First-principles data

Q: What does transition-state theory on HSE06-D3(BJ)//r2SCAN+rVV10 give for (cyclopentadienyl)tris(dimethylamido)hafnium adsorbed on a full inhibitor layer of methanesulfonic acid (bound by MeSO3H + NH2* → CH3SO3* + NH3; 3.4 per nm²), less one molecule per cell, on amorphous Si3N4 with 4.3 NH2 and 4.3 NH per 100 Å² of surface (at a gas pressure of 10 Pa, in a 1.16 nm² simulation cell) (remark: not checked against measurements; one patch of a glass that a learned potential made; the slab has a lower form; with estimated vibrations)?
A: The base-10 logarithm of the equilibrium fractional coverage of the intact adsorbate at 250 °C, without reactions is -5.6.

Task: estimate the transition-state theory on ωB97M-V//r2SCAN+rVV10 (no better than guessing on published processes) result for the initial uptake of Si2Cl6 with no inhibitor on Si(100)-(2×1), with one H on each dimer atom versus methylated amorphous SiO2 (a model of SiOCH), with 2.8 Si-CH3 and 1.4 OH per nm² (precursor at 10 Pa) (remark: r2SCAN+rVV10 missed its lab check on sticking probabilities; first steps on ideal surfaces, not a film's selectivity; one patch of a glass that a learned potential made; the limits are for a further step that takes 1 s or no time; the slab may have a lower form; this approach missed its lab check on selectivity).
Answer: log10 relative uptake rate (H-terminated Si vs. SiOCH, 250 °C, lower limit) -9.9, log10 relative uptake rate (H-terminated Si vs. SiOCH, 400 °C, lower limit) -7.4, log10 relative uptake rate (H-terminated Si vs. SiOCH, 550 °C, lower limit) -5.8, upper limit of log10 selectivity (ratio of uptake rates) for H-terminated Si over SiOCH at 250 °C -6.5, upper limit of log10 selectivity (ratio of uptake rates) for H-terminated Si over SiOCH at 400 °C -4.8 and upper limit of log10 selectivity (ratio of uptake rates) for H-terminated Si over SiOCH at 550 °C -3.7